ωB97X-D3(BJ) run on gaseous B(CF3)3⁺, doublet, rearranged, cation of: tris(trifluoromethyl)borane (remark: the ion is at best metastable) finished: shortest boron–carbon distance = 1.627 Å
ωB97X-D3(BJ) run on gaseous B(allyl)Me2⁺, doublet, cation of: (allyl)dimethylborane finished: shortest B–C bond length (central atom to ligand) = 1.544 Å, longest B–C distance from the central atom to a ligand = 3.325 Å, ∠C–B–C = 131 degrees, smallest C-B-allyl angle = 110 degrees, largest C-B-allyl angle = 113 degrees
PBE0-D3(BJ) run on gaseous BMe2(dmae), dmae: 2-dimethylaminoethoxo finished: shortest B–C bond distance between the central atom and a ligand = 1.602 Å, d_max(B-C), center to ligand = 1.617 Å, B-O bond length (central atom to ligand) = 1.460 Å, B-N bond length (central atom to ligand) = 1.722 Å, q_IAO of the central B = 0.34 e, Bader charge of the central B atom = 2.09 e
ωB97X-D3(BJ) run on gaseous BMe2Et⁺, doublet, cation of: ethyldimethylborane finished: shortest B–C bond length (central atom to ligand) = 1.524 Å, longest B–C distance from the central atom to a ligand = 1.888 Å, narrowest C–B–C angle = 108 degrees, maximum C–B–C valence angle = 140 degrees
ωB97X-D3(BJ) run on gaseous BMe3(AsH3)⁺, doublet, cation of: (arsine)trimethylboron finished: shortest B–C bond length (central atom to ligand) = 1.568 Å, longest B–C distance from the central atom to a ligand = 2.073 Å, r(B-As) = 2.107 Å, smallest As–B–C bond angle = 98 degrees, max. bond angle As-B-C = 112 degrees, narrowest C–B–C angle = 102 degrees
ωB97X-D3(BJ) run on gaseous BMe3(PH3)⁻, doublet, in loosely held pieces, anion of: trimethyl(phosphine)boron (remark: the ion is at best metastable) finished: shortest boron–carbon distance = 1.634 Å, r(B-P) = 3.257 Å